BaCu4P2 [R-3m, No. 166], -2% biaxial strain in the (0001) plane by r²SCAN => density of states within about 0.2 eV of the Fermi level 0.268 states/eV per atom, mean in-plane stress, positive in tension -4.649 GPa
PbCdSTe [R3m, No. 160] by r²SCAN => energy of formation -0.54 eV/atom
RhNiCu3Al5 [P4mm, No. 99] by HSE => energy of formation -0.54 eV/atom
MoSn2S4Se2 [C2/m] by TM => net moment 0.20 μB/atom
HgZn5S5Se [P3m1, No. 156], -0.8% uniaxial strain along [0001] by PET-MAD-S 1.6 (machine-learned potential) => volume 21.0 Å³/atom
ScInN2 [R-3m, No. 166], on the lattice of YScN2 by r²SCAN (remark: without LO-TO splitting) => top optical phonon 540 cm-1
BaNi4InO7 [F-43m, No. 216], spins parallel by r²SCAN => net moment 0.69 μB/atom
KPrS2 [R-3m, No. 166], +1.6% biaxial strain in the (0001) plane by HSE (remark: doubtful: the run may have ended in a false, metastable or unconverged electronic or spin state) => largest spin moment on one atom 1.966 μB